Calculated properties

1. K3CoN6O12 (space group Fm-3), neutral vacant N site (Va_{N}), relative to the pure elements, supercell of 44 atoms: r²SCAN E_f 1.19 eV
2. ScGeSe (space group P4/nmm), substitutional Y on the Sc site (Y_{Sc}), doped with 12.5% yttrium: r²SCAN+SOC (remark: doubtful) density of states within about 0.4 eV of the Fermi energy 0.336 states/eV per atom